| compound | case | functional | remark | result |
|---|---|---|---|---|
| non-crystalline In-Zn oxide of metal composition In:Zn = 5:1 | In atom (bonded to 5 O and 1 H; to 6 O without the defect; 1.91 Å from the defect) at an O vacancy holding two H (charge +2; as one H on metal and a hydroxyl; the missing O was bonded to 2 In and 1 Zn; nearest metals Zn at 1.9 Å, In at 2.3 Å, In at 2.5 Å, Zn at 2.7 Å and In at 3.4 Å) | HSE06 on r²SCAN geometries | such values missed their lab check, which had only other elements; a learned potential made the glass | ¹¹⁵In quadrupolar coupling constant C_Q -169 MHz |
| amorphous In-Ga-Zn oxide (In:Ga:Zn = 5:1:6) | In atom (bonded to 4 O; 3.92 Å from the defect) at an O vacancy with one H 2.7 Å away (charge -1; as H on metal; the missing O was bonded to 1 In, 1 Ga and 1 Zn; the metals nearest to the vacant site are Ga at 1.6 Å, Zn at 1.7 Å, In at 2.3 Å, Zn at 3.2 Å and Zn at 3.7 Å) | DFT-r2SCAN | such values missed their lab check, which had only other elements; a learned potential made the glass; it may ionize in a larger cell; metals trap two of the electrons, and in HSE06 such forms are almost never as stable as charge +1; the sign means little, as η is near 1 | ¹¹⁵In quadrupolar coupling constant C_Q 262 MHz; EFG asymmetry parameter η 0.95 |
| non-crystalline In-Ga oxide of metal composition In:Ga = 1:1 | In atom (bonded to 5 O at 2.12 to 2.22 Å), pristine structure from quench run 5 | r²SCAN with semicore states | such values missed their lab check, which had only other elements; a learned potential made the glass | ¹¹⁵In quadrupolar coupling constant C_Q 234 MHz |
| amorphous mixed oxide of indium, gallium and zinc in the atomic proportions 5:1:3 | In atom (bonded to 6 O; 2.49 Å from the defect) at interstitial H (charge -1; as a hydroxyl; nearest metals In at 2.5 Å, In at 2.5 Å, Zn at 2.5 Å, In at 2.6 Å and In at 2.7 Å) | LAK on r²SCAN geometries | such values missed their lab check, which had only other elements; a learned potential made the glass; it may ionize in a larger cell; metals trap two of the electrons, and in HSE06 such forms are almost never as stable as charge +1; includes a lasting rearrangement of the glass | ¹¹⁵In quadrupolar coupling constant C_Q 109 MHz |
| amorphous InGaZnO4 | In atom (with a share of the trapped electrons; neighbours O at 2.13, 2.20, 2.24, 2.25 and 2.36 Å; nearest metal Ga at 2.97 Å; 2.1 Å from the defect) at an O vacancy with one H 2.4 Å away (charge -1; as H on metal; the missing O was bonded to 3 In and 1 Ga; the metals nearest to the vacant site are Ga at 1.4 Å, In at 1.9 Å, In at 2.1 Å, In at 2.5 Å and Ga at 3.4 Å) | DFT-r2SCAN | such values missed their lab check, which had only other elements; a learned potential made the glass; it may ionize in a larger cell; metals trap two of the electrons, and in HSE06 such forms are almost never as stable as charge +1 | ¹¹⁵In quadrupolar coupling constant C_Q 151 MHz; EFG asymmetry parameter η 0.67 |
| non-crystalline In-Zn oxide of metal composition In:Zn = 2:1 | In atom (bonded to 5 O at 2.06 to 2.22 Å), pristine structure from quench run 8 | r²SCAN with semicore states | such values missed their lab check, which had only other elements; a learned potential made the glass | ¹¹⁵In quadrupolar coupling constant C_Q 259 MHz |
| amorphous mixed oxide of indium, gallium and zinc in the atomic proportions 3:2:1 | In atom (bonded to 4 O at 2.04 to 2.13 Å), pristine structure from quench run 5 | LAK on r²SCAN geometries | such values missed their lab check, which had only other elements; a learned potential made the glass | ¹¹⁵In quadrupolar coupling constant C_Q 259 MHz |
| amorphous mixed oxide of indium, gallium and zinc in the atomic proportions 10:1:1 | In atom (neighbours O at 2.12, 2.17, 2.18, 2.21 and 2.39 Å; H at 1.82 Å; nearest metal Ga at 3.15 Å; 1.82 Å from the defect) at an O vacancy with one H 2.6 Å away (charge -1; as H on metal; the missing O was bonded to 3 In; the metals nearest to the vacant site are In at 1.9 Å, In at 2.2 Å, In at 2.3 Å, In at 2.9 Å and Zn at 3.2 Å) | DFT-r2SCAN | such values missed their lab check, which had only other elements; a learned potential made the glass; it may ionize in a larger cell; metals trap two of the electrons, and in HSE06 such forms are almost never as stable as charge +1 | ¹¹⁵In quadrupolar coupling constant C_Q -174 MHz; EFG asymmetry parameter η 0.86 |
| amorphous In-Ga oxide (In:Ga = 2:1) | In atom (bonded to 6 O; 2.91 Å from the defect) at interstitial H (charge +1; as a hydroxyl; nearest metals Ga at 2.4 Å, In at 2.6 Å, Ga at 2.9 Å, In at 2.9 Å and In at 3.1 Å) | LAK on r²SCAN geometries | such values missed their lab check, which had only other elements; a learned potential made the glass | ¹¹⁵In quadrupolar coupling constant C_Q 243 MHz |
| amorphous mixed oxide of indium, gallium and zinc in the atomic proportions 2:1:1 | In atom (bonded to 5 O; 3.02 Å from the defect) at an O vacancy holding one H (charge +1; as H on metal; the missing O was bonded to 1 In and 2 Ga; nearest metals Ga at 1.7 Å, Ga at 2.2 Å, In at 2.3 Å, In at 3.0 Å and Zn at 3.4 Å) | DFT-r2SCAN | such values missed their lab check, which had only other elements; a learned potential made the glass; the sign means little, as η is near 1 | ¹¹⁵In quadrupolar coupling constant C_Q -194 MHz; EFG asymmetry parameter η 0.97 |
| non-crystalline In-Zn oxide of metal composition In:Zn = 1:1 | In atom (bonded to 6 O; 3.65 Å from the defect) at an O vacancy holding two H (charge +2; as one H on metal and a hydroxyl; the missing O was bonded to 2 In and 2 Zn; nearest metals Zn at 1.9 Å, In at 2.1 Å, Zn at 2.6 Å, In at 3.0 Å and In at 3.6 Å) | DFT-r2SCAN | such values missed their lab check, which had only other elements; a learned potential made the glass; the sign means little, as η is near 1 | ¹¹⁵In quadrupolar coupling constant C_Q 133 MHz; EFG asymmetry parameter η 0.99 |
| non-crystalline In-Zn oxide of metal composition In:Zn = 1:2 | In atom (bonded to 4 O and 2 H; to 5 O without the defect; 2.00 Å from the defect) at an O vacancy holding two H (charge 0; as two H on metals; the missing O was bonded to 2 In and 2 Zn; nearest metals Zn at 1.9 Å, In at 2.4 Å, Zn at 2.6 Å, In at 2.8 Å and Zn at 3.0 Å) | DFT-r2SCAN | such values missed their lab check, which had only other elements; a learned potential made the glass; the sign means little, as η is near 1 | ¹¹⁵In quadrupolar coupling constant C_Q 195 MHz; EFG asymmetry parameter η 0.96 |
| amorphous mixed oxide of indium, gallium and zinc in the atomic proportions 2:3:1 | In atom (bonded to 6 O; to 5 O without the defect; 2.64 Å from the defect) at interstitial H (charge +1; as a hydroxyl; nearest metals Zn at 2.5 Å, Ga at 2.6 Å, In at 2.6 Å, In at 2.7 Å and In at 2.7 Å) | DFT-r2SCAN | such values missed their lab check, which had only other elements; a learned potential made the glass; the sign means little, as η is near 1 | ¹¹⁵In quadrupolar coupling constant C_Q -207 MHz; EFG asymmetry parameter η 1 |
| amorphous mixed oxide of indium, gallium and zinc in the atomic proportions 1:4:1 | In atom (with a share of the trapped electrons; neighbours O at 2.15, 2.16, 2.23 and 2.32 Å; nearest metal Ga at 2.97 Å; 1.83 Å from the defect) at an O vacancy (charge 0; the missing O was bonded to 1 In and 2 Ga; nearest metals Ga at 1.8 Å, In at 1.8 Å, Ga at 2.6 Å, Ga at 3.3 Å and Ga at 3.3 Å) | DFT-r2SCAN | such values missed their lab check, which had only other elements; a learned potential made the glass | ¹¹⁵In quadrupolar coupling constant C_Q -93 MHz; EFG asymmetry parameter η 0.44 |
| amorphous-phase In2O3 | In atom (bonded to 5 O; 3.90 Å from the defect) at interstitial H (charge -1; as a hydroxyl; nearest metals In at 2.7 Å, In at 2.8 Å, In at 2.9 Å, In at 3.2 Å and In at 3.7 Å) | LAK on r²SCAN geometries | such values missed their lab check, which had only other elements; a learned potential made the glass; metals trap two of the electrons, and in HSE06 such forms are almost never as stable as charge +1 | ¹¹⁵In quadrupolar coupling constant C_Q 231 MHz |
| amorphous mixed oxide of indium, gallium and zinc in the atomic proportions 3:1:1 | In atom (bonded to 6 O; to 5 O without the defect; 3.31 Å from the defect) at an O vacancy with one H 3.4 Å away (charge -1; as H on metal; the missing O was bonded to 2 In, 1 Ga and 1 Zn; the metals nearest to the vacant site are In at 1.9 Å, In at 1.9 Å, In at 2.5 Å, Zn at 2.5 Å and Ga at 3.3 Å) | LAK on r²SCAN geometries | such values missed their lab check, which had only other elements; a learned potential made the glass; metals trap two of the electrons, and in HSE06 such forms are almost never as stable as charge +1 | ¹¹⁵In quadrupolar coupling constant C_Q -122 MHz |
| amorphous mixed oxide of indium, gallium and zinc in the atomic proportions 2:1:3 | In atom (bonded to 6 O; 3.97 Å from the defect) at an O vacancy holding one H (charge +1; as H on metal; the missing O was bonded to 2 In and 1 Ga; nearest metals In at 2.1 Å, In at 2.3 Å, Ga at 2.7 Å, Zn at 3.0 Å and Ga at 3.2 Å) | HSE06 on r²SCAN geometries | such values missed their lab check, which had only other elements; a learned potential made the glass; includes a lasting rearrangement of the glass | ¹¹⁵In quadrupolar coupling constant C_Q 378 MHz |
| amorphous In-Ga-Zn oxide (In:Ga:Zn = 2:1:2) | In atom (bonded to 5 O; 3.74 Å from the defect) at interstitial H (charge -1; as H on metal; nearest metals Zn at 1.6 Å, In at 1.9 Å, Ga at 3.4 Å, Zn at 3.5 Å and Zn at 3.5 Å) | HSE06 on r²SCAN geometries | such values missed their lab check, which had only other elements; a learned potential made the glass; usually not the lowest form at this charge | ¹¹⁵In quadrupolar coupling constant C_Q 126 MHz |
| non-crystalline In-Ga oxide of metal composition In:Ga = 3:1 | In atom (bonded to 4 O; 3.26 Å from the defect) at an O vacancy holding two H (charge +2; as one H on metal and a hydroxyl; the missing O was bonded to 2 In and 2 Ga; nearest metals Ga at 1.8 Å, In at 2.4 Å, Ga at 2.4 Å, In at 2.4 Å and Ga at 3.4 Å) | LAK on r²SCAN geometries | such values missed their lab check, which had only other elements; a learned potential made the glass | ¹¹⁵In quadrupolar coupling constant C_Q 157 MHz |
| amorphous In-Ga oxide (In:Ga = 1:5) | In atom (bonded to 6 O; 3.85 Å from the defect) at an O vacancy (charge +2; the missing O was bonded to 3 Ga; nearest metals Ga at 2.1 Å, Ga at 2.3 Å, Ga at 2.7 Å, Ga at 2.7 Å and Ga at 3.8 Å) | HSE06 on r²SCAN geometries | such values missed their lab check, which had only other elements; a learned potential made the glass | ¹¹⁵In quadrupolar coupling constant C_Q -244 MHz |
| amorphous mixed oxide of indium, gallium and zinc in the atomic proportions 4:1:1 | In atom (bonded to 6 O; 3.54 Å from the defect) at an O vacancy holding one H (charge +1; as H on metal; the missing O was bonded to 2 In and 1 Ga; nearest metals Ga at 1.7 Å, In at 2.4 Å, In at 2.6 Å, In at 3.3 Å and In at 3.6 Å) | LAK on r²SCAN geometries | such values missed their lab check, which had only other elements; a learned potential made the glass | ¹¹⁵In quadrupolar coupling constant C_Q 87 MHz |
| amorphous mixed oxide of indium, gallium and zinc in the atomic proportions 1:2:1 | In atom (neighbours O at 2.08, 2.16, 2.17, 2.23 and 2.27 Å; nearest metal Ga at 2.93 Å; 3.03 Å from the defect) at an O vacancy (charge +2; the missing O was bonded to 1 In, 1 Ga and 1 Zn; nearest metals Ga at 1.9 Å, Zn at 2.1 Å, In at 3.0 Å, In at 3.1 Å and In at 3.4 Å) | HSE06 on r²SCAN geometries | such values missed their lab check, which had only other elements; a learned potential made the glass; the structure isn't a minimum in HSE06; includes a lasting rearrangement of the glass | ¹¹⁵In quadrupolar coupling constant C_Q 322 MHz; EFG asymmetry parameter η 0.61 |
| amorphous mixed oxide of indium, gallium and zinc in the atomic proportions 1:1:4 | In atom (bonded to 6 O at 2.13 to 2.34 Å), pristine structure from quench run 5 | r²SCAN with semicore states | such values missed their lab check, which had only other elements; a learned potential made the glass | ¹¹⁵In quadrupolar coupling constant C_Q -114 MHz |
| amorphous mixed oxide of indium, gallium and zinc in the atomic proportions 1:3:6 | In atom (bonded to 6 O at 2.10 to 2.36 Å), pristine structure from quench run 8 | LAK on r²SCAN geometries | such values missed their lab check, which had only other elements; a learned potential made the glass; the sign means little, as η is near 1 | ¹¹⁵In quadrupolar coupling constant C_Q -188 MHz |